Task: estimate the HSE06//r²SCAN+rVV10 result for a rearranged form of amorphous Si3N4 with F and NH, after replacing 5.2 N per nm² by 3 F each (1.16 nm² cell) (remark: a rebuilt layer, which a real surface needn't reach; one patch of a glass that a learned potential made).
Answer: lowest unoccupied level of the slab's upper half (relative to vacuum) -1.73 eV